DFT results

| formula | case | theory | remark | result |
|---|---|---|---|---|
| rhombohedral BTO | Ge on the Ti site | r²SCAN | this charge state isn't settled | Ge–O nearest-neighbour bond length for charge +2 1.79 Å; off-center displacement of Ge (charge state +2) 0.22 Å |
| Rh adatom on Mo(211) | - | r2SCAN+rVV10 | this method missed its lab check on metal adatoms; the program warned about an electronic state; the slab's magnetism may be an artefact | adatom adsorption energy, E_ads = E(slab+atom) − E(slab) − E(atom) -6.163 eV |
| the reaction CHCHCHC* → CHCHC* + CH* on Al/Cu-terminated θ-CuAl2(101) | - | optB88-vdW//rev-vdW-DF2 | not checked against measurements | reaction energy at infinite separation of the adsorbed species 0.32 eV |
| amorphous Ga-Zn oxide (Ga:Zn = 5:1) | O atom (bonded to 2 Ga and 1 Zn; 3.45 Å from the defect) at an O vacancy (charge +2; the missing O was bonded to 3 Ga; nearest metals Ga at 1.5 Å, Ga at 2.0 Å, Ga at 2.8 Å, Ga at 3.0 Å and Ga at 3.4 Å) | r²SCAN | such values missed their lab check; a learned potential made the glass | ¹⁷O C_Q 5.10 MHz; quadrupolar asymmetry 0.47 |